First-principles data

- defective α-AlF3(01-12) surface with one AlF3 added as an ad-unit, ligand transfer F* + Hacac → acac* + HF, which hands acac to the added Al atom (originally bonded to 5 F), 1.92 nm² cell: r2SCAN+rVV10 length of the O–Al bond formed in the reaction, in the product geometry 1.73 Å